Computed values

CsCuMgTe2 (Cmme)
functional: r2SCAN
density: 4.93 g/cm³
energy above competing phases: 27 meV/atom
cohesive energy: 3.06 eV/atom

KBa<sub>3</sub>Sr<sub>4</sub>Ir<sub>4</sub>Ta<sub>4</sub>O<sub>24</sub> (P-43m)
functional: r2SCAN
density: 8.62 g/cm³
energy above competing phases: 19 meV/atom
cohesive energy: 6.17 eV/atom
states at Fermi level: 0.33 per eV per atom

CoTa<sub>2</sub>F<sub>12</sub>·2H<sub>2</sub>O (P-1)
functional: r²SCAN+rVV10
density: 4.43 g/cm³
energy above competing phases: 10 meV/atom
cohesive energy: 4.91 eV/atom

Mg<sub>3</sub>W<sub>4</sub>Se<sub>4</sub>S<sub>4</sub>Cl<sub>6</sub> (P3)
functional: r²SCAN+rVV10
density: 5.37 g/cm³
energy above competing phases: 19 meV/atom
cohesive energy: 4.69 eV/atom

AuAlO2 (R-3m)
functional: r2SCAN
density: 9.55 g/cm³
energy above competing phases: 15 meV/atom
cohesive energy: 5.26 eV/atom

LiCuAl<sub>2</sub>Ge<sub>4</sub>N<sub>8</sub> (P1)
functional: r2SCAN
density: 5.04 g/cm³
energy above competing phases: 31 meV/atom
cohesive energy: 4.76 eV/atom

Fe<sub>14</sub>BeZn (P4/mmm)
functional: r2SCAN
density: 7.66 g/cm³
energy above competing phases: 28 meV/atom
cohesive energy: 4.41 eV/atom
states at Fermi level: 0.62 per eV per atom

Ta<sub>3</sub>Hg<sub>2</sub>C<sub>2</sub> (R-3m)
functional: r2SCAN
density: 15.25 g/cm³
energy above competing phases: 123 meV/atom
cohesive energy: 6.10 eV/atom
states at Fermi level: 0.42 per eV per atom